With r²SCAN + SOC, we obtain for PdCo2V [R-3m] an orbital magnetic moment of palladium with spins along the a axis of 0.009 Bohr magnetons.

With r²SCAN + SOC, we obtain for Cu2Pd6Ni [Fmmm] a local orbital moment on Ni with [1 −0.64 0.02] as the spin quantisation axis of 0.069 Bohr magnetons, a local orbital moment on Cu with [1 −0.64 0.02] as the spin quantisation axis of 0.002 Bohr magnetons, a local orbital moment on Ni with [−0.99 −0.17 1] as the spin quantisation axis of 0.069 Bohr magnetons and a local orbital moment on Cu with [−0.99 −0.17 1] as the spin quantisation axis of 0.002 Bohr magnetons.

Calculations on BiTi2Hf [P4/mmm] with r²SCAN + SOC yield a mL(Ti) with spins along the c direction of -0.041 Bohr magnetons and an orbital magnetic moment of titanium with spins along the a axis of -0.054 Bohr magnetons.

Calculations on MnSrBaTe3 [Cmcm] with r²SCAN + SOC yield a local orbital moment on Mn with [1 −0.01 0] as the spin quantisation axis of 0.036 Bohr magnetons and a local orbital moment on Mn with [0.06 1 0] as the spin quantisation axis of 0.032 Bohr magnetons.

With r²SCAN + SOC, we obtain for PdFeAs [P21/m] a local orbital moment on Fe with [1 0 0.98] as the spin quantisation axis of 0.048 Bohr magnetons, a local orbital moment on Pd with [1 0 0.98] as the spin quantisation axis of 0.013 Bohr magnetons and an orbital magnetic moment of iron with spins along the b axis of 0.043 Bohr magnetons.

With r²SCAN + SOC, we obtain for MnGeI4 [C2/m] a local orbital moment on Mn with [1 0 0.72] as the spin quantisation axis of 0.027 Bohr magnetons.

Calculations on ZnCo2Ti [Fm-3m] with r²SCAN + SOC yield an orbital magnetic moment of cobalt with spins along the a axis of 0.048 Bohr magnetons.

Calculations on CsMnGe2Br8 [P-1] with r²SCAN + SOC yield a local orbital moment on Mn with [−0.72 1 −0.51] as the spin quantisation axis of 0.041 Bohr magnetons and a local orbital moment on Mn with [1 −0.13 −0.32] as the spin quantisation axis of 0.027 Bohr magnetons.